With HSE06, we obtain for an Ag4Au4Pd(001) slab (I4/mmm) (6.0 Å film) (remark: doubtful: the k-mesh, or the interpolation on it, may be too coarse) a density of states within about 0.2 eV of the Fermi energy of 0.276 states/eV per atom.

Calculations on an AlZn(100) slab (P4/nmm) (9.8 Å film) with PET-OMat-S (machine-learned potential) yield a surface energy of 0.85 J/m².

With r²SCAN+SOC, we obtain for a neutral As vacancy (site 3 of 3) in Ca2Cu3NiAs4 (P-4m2) (30-atom cell) a density of states within about 0.4 eV of the Fermi energy of 0.441 states/eV per atom.

With LDA, we obtain for the neutral Sc self-interstitial in Ga9TiSc2 (P4/mmm) (24-atom cell, from the pure elements) (remark: doubtful: it includes the strain energy of another functional's geometry) an E_f of 2.10 eV.

With GGA-PBEsol, we obtain for an Ag-for-Ge substitution in hexagonal Mn3Ge (P6_3/mmc) (1 in 6) a density of states within about 0.4 eV of the Fermi energy of 1.281 states/eV per atom, a spin polarisation in the vicinity of the Fermi level of 43.58 %, a net spin magnetic moment per cell of 22.04 μ_B and a highest spin moment of any atom of 1.436 μ_B.

With GGA-PBEsol, we obtain for a Cd-for-Ge substitution in dinickel germanide (Ni2Ge) (P6_3/mmc) (1 in 12) a density of states within about 0.4 eV of the Fermi energy of 0.575 states/eV per atom.

Calculations on a slab model of the (11-20) surface of InAu4Sc2Mg (about 12 Å thick ({110} on the underlying cubic axes), with Sn for the outermost In) with optPBE-vdW yield a density of states within about 0.2 eV of the Fermi energy of 0.559 states/eV per atom.

With HSE06, we obtain for Pd4NiCo5Fe2 (Cm) a highest spin moment of any atom of 3.486 μ_B.